{"formula": "orthorhombic BaH2", "xc": "DFT-r2SCAN", "calculated band gap [eV]": 3.3}